Calculated properties

Q: What does HISS give for V_O with added H near the a-SiO2/a-InGaZnO4 interface (model 2) (a-SiO2 side of interface 1, d = 1.7 Å) (remark: one site in one model; a metastable level in HSE06; the passivant doesn't stay bonded at the defect; a nearby site is lower; a lower state of another sort isn't counted; includes a wider rearrangement of the stack; its depth differs with its charge; the same calculation in HSE06 missed its lab check)?
A: The (+1/-1) charge transition level above the VBM of amorphous InGaZnO4 is 3.01 eV.